DFT-HSE06 predicts that Pd2Ni2GeSi (P4mm) has a formation energy from the elements of -0.7 eV atom⁻¹.

DFT-HSE06 gives GaSbO4 (F-43m) a Poisson's ratio (Hill) of 0.393, a polycrystalline longitudinal sound velocity of 6.572 km s⁻¹, a polycrystalline transverse sound velocity of 2.755 km s⁻¹ and a Debye temperature ΘD from the average sound velocity of 318.0 K.

DFT-HSE06 gives SrZrCu2 (P4/mmm, No. 123) a density of states within about 0.2 eV of the Fermi energy of 0.778 states/eV per atom and an average electron speed at the Fermi level of 3.820 10⁵ m/s.

DFT-r2SCAN predicts that NiCu2Sn4 (C2/m, No. 12) (uniaxial strain ε = +2% along [001]) has a d_max from Ni to its first coordination shell of 2.816 Å and a mean transverse normal strain of -0.675 %.

OFR2 gives Nb4CN (I-4m2, No. 119) (remark: doubtful: it includes the strain energy of another functional's geometry) a formation energy from the elements of -0.7 eV atom⁻¹.

DFT-PBEsol gives Al4NPAs2 (I-4, No. 82) (remark: doubtful) a hole conductivity effective mass (directional harmonic mean) of 1.018 m_0.

revTPSS predicts that TaNb2P3 (I41md, No. 109) (remark: doubtful: it includes the strain energy of another functional's geometry) has a formation energy from the elements of -1.0 eV atom⁻¹.

DFT-PBEsol gives CsSnAlF6 (P1) (remark: without LO-TO splitting) a maximum zone-center phonon frequency (no LO-TO splitting) of 602 1/cm.

DFT-r2SCAN gives Sr2Au4ZnAgAl4 (C2/m, No. 12) (at 2 GPa) a density of states within about 0.4 eV of the Fermi energy of 0.301 states/eV per atom.

DFT-HSE06 gives full-Heusler Co2FeAl (under biaxial strain of -3% in the (001) plane) a lowest Γ-point phonon frequency excluding acoustic modes (imaginary reported as negative) of 241.3 1/cm.

r2SCAN+SOC gives NbRe3 (P42/mmc, No. 131) a volume of 16 Å^3/atom.

G0W0+BSE gives Cs2SrMgBr6 (Fm-3m, No. 225) a RI at 589 nm (incl. excitons) of 1.772.

DFT-r2SCAN gives CaYS2 (R-3m, No. 166) an in-plane ρλ product of 14.91 10⁻¹⁶ Ω m² and a ρλ along the c-axis of 23.65 10⁻¹⁶ Ω m².

DFT-r2SCAN gives YWN3 (Cmcm, No. 63) a formation energy from the elements of -1.2 eV atom⁻¹.

DFT-PBEsol predicts that SrMgGa3 (I-4m2, No. 119) (remark: without LO-TO splitting) has a maximum zone-center phonon frequency (no LO-TO splitting) of 248 1/cm.

rev-vdW-DF2 predicts that PdAgO2 (Pmmm) (+2% biaxial strain in the (001) plane, other dimensions held) has a density of states within about 0.2 eV of the Fermi energy of 0.451 states/eV per atom, an average electron speed at the Fermi level of 3.163 10⁵ m/s, a strain energy per atom of 7.692 meV per atom and a mean biaxial stress (tension positive) of 4.624 GPa.